Computed values

[r2SCAN meta-GGA] Cu substituting for Ru at the Σ9 (221)[1-10] symmetric tilt grain boundary in CsCl-type RuAl, substituting on the most compressed Ru site, one solute atom per 0.80 nm² (remark: not checked against measurements): ΔE_seg from a substitutional site in bulk RuAl (negative = attractive) = 0.09 eV